amorphous gallium zinc oxide (Ga:Zn = 1:1 in atomic ratio) with interstitial hydrogen, simulation cell of 162 atoms, sample ID 7
functional: r2SCAN + transition-state theory
remark: a learned potential made the glass; the activation energy is too high, to judge by measurements
log10 of the Arrhenius prefactor of the diffusivity in cm²/s for charge +1 between 100 and 400 °C: -1.9

amorphous indium zinc oxide (In:Zn = 1:3 in atomic ratio) with interstitial hydrogen, simulation cell of 153 atoms, sample ID 4
functional: HISS + transition-state theory with r2SCAN prefactors
remark: a learned potential made the glass; the activation energy is too high, to judge by measurements
log10 of the Arrhenius prefactor of the diffusivity in cm²/s for charge +1 between 100 and 400 °C: -1.0